DFT (PBEsol) gives Cs2CdSeSO6 (space group No. 160) a mean electron effective mass of 0.63 electron masses.
DFT (PBEsol) gives InTaCl8 (space group No. 3) (remark: doubtful) a hole mass (harmonic mean over directions) of 3.354 m_e.
revPBE+D3(BJ) gives Mg3Ag13 (space group No. 99) (remark: doubtful: it includes the strain energy of another functional's geometry) a formation energy of -0.13 eV per atom.
PBE+U gives HgMn2O4 (space group No. 70) a volume of 12.9 Å³ per atom.
DFT (r2SCAN) gives Au2In6Sn (space group No. 164) a lattice constant a of 4.700 Å, a lattice constant c of 24.32 Å, a density of 8.579 g/cm³, a mean distance to the nearest neighbour of 2.883 Å, a shortest distance from Sn to its first shell of neighbours of 3.001 Å and a longest distance from Sn to its first shell of neighbours of 3.344 Å.
DFT-LDA gives an ultrathin sheet of ZrNCl (-1.5% in-plane uniaxial strain perpendicular to the shortest lattice vector) an ionization potential of 6.91 eV.
DFT-LDA predicts that Cd3Hg2S2Te3 (space group No. 8) ((001) in-plane biaxial strain of -3%) has a volume of 28.6 Å³ per atom.
revPBE predicts that an ultrathin sheet of WSe2 has a calculated band gap of 1.49 eV.
DFT (PBE) gives SnGeSi10 (space group No. 8) a hole mass (harmonic mean over directions) of 0.199 m_e.
DFT (r2SCAN) predicts that ordered W0.5Mo0.5O3 (space group No. 123) (P4/mmm chemical order, 33% hetero-pairs) has a calculated band gap of 0.18 eV.
HSE06@PBE gives NaCl (uniaxial strain ∥ [111]: +1.5%) a calculated smallest direct gap of 6.439 eV. When unstrained NaCl (rock-salt, Fm-3m) is measured, the band gap is 8.5 eV (approximate).
PET-MAD-S 1.6 (machine-learned potential) gives PbHf3C2Ge2 (space group No. 35) (remark: without LO-TO splitting) a highest zone-center phonon frequency of 766 cm⁻¹.